fluorinated anatase TiO2(001), with 4.7 terminal F per nm², after replacing 3.1 O per nm² by 2 F each, 1.28 nm² cell by r2SCAN+rVV10 (remark: a rebuilt layer, which a real surface needn't reach; from a provisional projection) -> average ICOHP of the F-Ti bonds for added F coordinated to 2 Ti -3.30 eV, ICOBI-derived mean bond order of F–Ti bonds formed by added F having 2 Ti in the first coordination shell 0.39